Calculated properties

At the r²SCAN level, AlGaBeGeN$_4$ (Pc) shows a crystal density of 4.85 g cm⁻³, a decomposition energy (negative if stable) of 16 meV atom⁻¹ and a cohesion energy of 5.10 eV atom⁻¹.

At the r²SCAN level, NiCo$_3$Si$_4$ (Pm) (remark: the magnetic order is undecided) shows a max. atomic moment of 0.71 μB, a spontaneous magnetization of 0.00 T and an absolute DOS spin polarization at E$_F$ of 0.00 %.

According to r²SCAN, WLuO$_4$Cl (P$\bar{1}$) has a high-frequency dielectric constant ε$_∞$ (r2SCAN) of 3.46.

According to r²SCAN, interstitial H in Ni8GaAl (P4/mmm) has a H binding energy (one added atom) of 0.29 eV, an effective volume of one added hydrogen atom of 1.8 Å³, a net cell magnetic moment change ΔM for one added H atom of -0.73 μB and a loss of net moment upon insertion of a single hydrogen atom of 0.73 μB.

At the HSE06 level, Sr2Mn2O4Se (Pnma) shows a calculated E$_{gap}$ of 2.87 eV.

According to r²SCAN, a neutral Ga vacancy in Ga$_2$CoS$_4$ (I$\bar{4}$) (Ga-rich limit) has an energy of formation of 4.14 eV.

According to HSE06, LaK$_2$Sb$_3$O$_{10}$ (P23) has a calculated E$_{gap}$ of 2.57 eV.

According to HSE06, NdKS$_2$ (R$\bar{3}$m) (remark: 4f levels left out) has a calculated E$_g$ (direct) of 3.65 eV.